Calculated properties

Crystal & Space group & System & Method & Remark & Isotropic ¹²⁵Te hyperfine coupling a [MHz] & Anisotropic ¹²⁵Te hyperfine constant b (A∥ = a + 2b) [MHz] \\
\hline
diamond cubic Si & Fd-3m & Au on Si's site next to Te on Si's site, charge +1, spin 1, about C3v symmetry, nucleus: Te with 3 Si at 2.57 Å and 1 Au at 2.74 Å, part of the defect, 2.74 Å from the atom with the most spin & HSE & the ground state is unsure; the isotropic part lacks core polarization; in a test radical the isotropic part was over 25% off the all-electron value & 74.0 & 4.26 \\